| Compound | Symmetry | Functional | Total energy with respect to the R-3c structure [meV/atom] |
|---|---|---|---|
| ferroelectric LiNbO3 | R3c, #161 | MACE-MPA-0 (machine-learned potential) | -33.91 |